Calculated properties

inward Cl diffusion step at the CoSi2(110) surface terminated by Co and Si, 1.2 Cl atoms/nm², from its most stable site on the surface to that up to 2.15 Å deep / r2SCAN+rVV10 on rescaled rev-vdW-DF2 geometries (remark: not checked against measurements; a lower route may have been missed; the saddle leads to a state with a displaced host atom) / overall barrier (without zero-point energy): 7.09 eV
RuTi in Pm-3m, vacancy-assisted In migration, on Ti's site, paired with a vacancy of Ti / optB86b-vdW on r2SCAN geometries (remark: the same calculation in r2SCAN missed its lab check; an upper bound) / activation energy of diffusion at a fixed vacancy concentration: 2.68 eV
Mo-decorated Σ5 (210)[001] symmetric tilt GB in face-centred cubic Cu, substituting for Cu, 1.17 solute atoms per nm² / PBEsol + Landauer transport (remark: the same calculation in r2SCAN missed its lab check on pure metals' clean boundaries; what a magnetic solute adds depends strongly on the functional; the functionals differ on the solute's moment; may not be converged; its magnetic state is unsure) / specific resistance added to the clean boundary's: 0.333 fΩ m² / specific resistance: 0.472 fΩ m² / mean electron reflection probability: 35.4 % / Landauer conductance per area: 0.7498 ×10¹⁵ S/m²
Si3H8* + Cl* → SiH3SiH2SiH2* + HCl* on NbSi2(10-12) (Si termination, precovered with 9.1 Cl per nm²), 1.53 nm² cell / rev-vdW-DF2 (remark: this method missed its lab check on clean surfaces' barriers; the layer has a lower arrangement that the search missed; the barrier may be too high, as the path starts above the reactants' lowest state; the surface itself rearranges; the search may have missed a lower arrangement of the layer; may include a further rebuilding of the surface; it binds differently on the clean surface) / energy of the transition state less that on the clean surface, both relative to the gas: 1.83 eV
wurtzite GaN in P63mc, interstitial As, charge +3 / DFT-HSE06 / distance from As to Ga (the nearest Ga): 2.45 Å / stretching force constant between As and Ga (the nearest Ga): 9.6 eV/Å² / distance from As to Ga (the 2nd nearest Ga): 2.50 Å / stretching force constant between As and Ga (the 2nd nearest Ga): 8.2 eV/Å² / distance from As to Ga (the 3rd nearest Ga): 2.53 Å / stretching force constant between As and Ga (the 3rd nearest Ga): 9.0 eV/Å²
diamond cubic Si in Fd-3m, In on Si's site next to Te on Si's site, charge 0, spin 1/2, about C3v symmetry, nucleus: Si with 4 Si at 2.36 Å, 4.27 Å from the atom with the most spin, mean of 3 alike / DFT-HSE06 (remark: the cell is far too small for this state) / net spin on the atom (in its Voronoi cell): 0.003 electrons / net s spin on the atom (in its PAW sphere): 0.001 electrons
hydrolysis of the W–O bond in the WO3 cluster model WO2(OH)-OWO2OH by H2O in aqueous solution, 4 further explicit waters, in pure water, hydrolysis / r2SCAN-D4/SMD//B3LYP-D4 (remark: this method missed its lab check; the metal has fewer neighbors than in many solids, so may react far more easily than its film; the metal may hold too few waters; ωB97M-V's barriers on metals are below measured ones; forms with a further bridge, which can be much lower, were left out) / Gibbs energy barrier at 25 °C (largest rise from the reactants or any minimum reached first): 46.2 kJ/mol / log10 of the Eyring rate per bond in s⁻¹ (25 °C, in pure water): 4.7
gaseous Ni(OH)(iPr-amd), name: (N,N'-diisopropylacetamidinato)(hydroxo)nickel / ωB97M-V//ωB97X-D3(BJ) / ground-state spin multiplicity: 3
transition state of the gas-phase protolysis Pt(CH3)2(cod) + PH3 → Pt(CH3)(PH2)(cod) + CH4, singlet path, step 1 of 2; cod: 1,5-cyclooctadiene / ωB97X-D3(BJ) / magnitude of the imaginary frequency: 228 cm-1 / Pt-H distance (additional bond between the two reactants): 1.68 Å / Pt-H Mayer bond order (additional bond between the two reactants): 0.45 / total Hirshfeld charge on the first reactant's atoms: 0.07 e
V_O–H pair near the monoclinic HfO2(001)/amorphous SiO2 heterointerface, 0.8 Å into the monoclinic HfO2 from interface 2 / TASK (remark: one site in one model; a metastable level in HSE06; the passivant doesn't stay bonded at the defect; includes a wider rearrangement of the stack; the same calculation in HSE06 missed its lab check) / transition level above valence band of monoclinic HfO2 (+2/+1): 1.23 eV
reaction Ni(tmeda)Cl2* + Al(CH3)3* → Ni(tmeda)Cl* + Al(CH3)3Cl* on Ni(111), tmeda: tetramethylethylenediamine / harmonic transition-state theory on r2SCAN+rVV10//rev-vdW-DF2 (remark: the same calculation in rev-vdW-DF2 missed its lab check on barriers; a bond is so stretched that an adsorbate may be little more than its pieces; the path may rise further; only an estimate, as no saddle converged) / log10 of the backward rate constant in s⁻¹ (300 °C, per site at unit coverages): 5.3
(101) α-cristobalite SiO2 bearing 4.9 NH2 groups per nm², etch step (*O)SiF3 + HF(g) + H2O(g) → *OH + H2O(g) + SiF4(g) (HF breaking the last Si-O back bond, with H2O as the proton's relay; once the site has reacted with 2 HF), 1.63 nm² cell / rev-vdW-DF2//r2SCAN+rVV10 (remark: r2SCAN+rVV10 missed its lab check on barriers; a better way to the gas may need less; a higher saddle may lie on the way; a lower path may exist; a proton is already shared or passed in the adsorbed state; the saddle covers only a later part of the step; the surface is metastable, as it has a lower form) / overall barrier (largest rise from any state to a later one, desorption included): 1.35 eV
missing O atom near the interface of a SiO2 film on Si(001), 5.9 Å into the amorphous SiO2 from interface 1, total charge 0, reaction: Si-Si + a free H atom → Si• + H-Si, or a bridge of H / r2SCAN+rVV10 (remark: one path at one site in one model; the climb out of an intermediate well exceeds this barrier; more than one step, with one saddle converged; not checked against measurements) / forward barrier: 0.17 eV
W in Im-3m, point defect Be_W / RPBE on r2SCAN geometries (remark: not checked against measurements) / solution energy (against bulk Be): 1.01 eV
o-HfO2 in Pca2_1, Si_Hf–Ti_Hf center, charge -3, spin 3/2, about C1 symmetry, nucleus: O with 1 Si at 1.68 Å and 2 Hf at 2.17 to 2.22 Å, 3.65 Å from the atom with the most spin / DD-PBE0 on HSE06 geometries (remark: a state with opposed spins is lower; the ground state is unsure; the electron may be partly the host's own) / isotropic ¹⁷O hyperfine coupling a: -23.1 MHz / axial ¹⁷O hyperfine coupling b (A∥ = a + 2b): -3.41 MHz / net spin on the atom (in its Voronoi cell): 0.067 electrons
amorphous InGaZnO4 with a surface OH density of 6.9 nm⁻², surface Ga atom (bonded to 3 O, and to N of the adsorbate; 0.9 Å below the adsorbate-free surface's top heavy atom) beside the adsorbed product of the step O-H* + O-W(NtBu)2(NMe2)* → (O)2W(NtBu)2* + HNMe2 (earlier: W(NtBu)2(NMe2)2 binds at O-H and loses NMe2 as HNMe2), coverage 0.86 per nm² / PBEsol ΔSCF on r2SCAN+rVV10 geometries (remark: its lab check passed, but had no case like this; one small patch, and a learned potential made the glass; the surface is metastable, as it has a lower form; the product may have lower forms) / core-level Ga 2p3/2 binding-energy shift (relative to the substrate's own line): 0.47 eV